Crystal; Space group; System; Functional; Ionization potential (IP) [eV]
Ba2TiS3Se; Immm; (010) surface, 4.9 Å film; HISS; 5.37
TlMnAsI6; P312, trigonal; (11-20) slab, 11.0 Å thick layer; GAM; 5.56
ordered Sn0.25Ge0.75; C2, monoclinic; (100) slab, hydrogen-terminated film, 10.4 Å thick; r2SCAN; 4.51
CrBr2; P42/mnm, tetragonal; (001) slab, 9.4 Å thick layer; HISS; 6.97
Pb2Sn2SeTe3; C2/m; (100) surface, 14.5 Å film; BEEF-vdW; 5.11
La4Bi2AsN2; C2/m; (010) surface, 8.3 Å film; HSE06; 3.04
double perovskite Ba2CdTeO6; -; (110) slab, 5.9 Å thick layer; HISS+SOC; 7.11
ordered Hf0.5Zr0.5S2; C2/m, monoclinic; free-standing 2D crystal, 1-layer; HSE06+D3; 7.04